Within r²SCAN, an O atom (bonded to 1 In, 1 Ga and 1 Zn at 1.85 to 2.15 Å) in amorphous In-Ga-Zn-O (In:Ga:Zn = 1:2:1) (pristine structure from quench run 1) (remark: such values missed their lab check; a learned potential made the glass) is found to have a ¹⁷O quadrupolar coupling constant C_Q of 5.83 MHz and an electric-field-gradient (EFG) asymmetry η of 0.23. the reaction Si(CH3)3(N(C(CH3)(NCH3))(CH3))* → Me-amd* + Si(CH3)3* on Ir(111) (Me-amd: N,N'-dimethylacetamidinate) was studied in r²SCAN+rVV10//rev-vdW-DF2 (remark: not checked against measurements), where its ΔE of reaction with adsorbates at infinite separation equals -1.08 eV. Within r²SCAN+rVV10//rev-vdW-DF2, the reaction TaCp(CO)3* → TaCp(CO)2* + CO* on Si-terminated TaSi2(10-12) (remark: the same calculation in rev-vdW-DF2 missed its lab check; the surface itself rearranges; the barrier may be far too high, as the path may not begin at the reactant's lowest pose; an earlier saddle may be higher) is found to have an E_a from the adsorbed reactant of 0.90 eV. the gas-phase reaction HfCp2Cl2 + SiH(NH2)3 → HfHCpCl2 + Si(NH2)3(cyclo[CHCHCHCHCH]) (second reactant: a molecular model of a hydride on nitride; surface modeled: silicon nitride) was studied in PBE0-D3(BJ)//ωB97X-D3(BJ) (remark: not checked against measurements), where its ΔH‡ (298 K, singlet path, vs. separated reactants) equals 153.7 kJ/mol.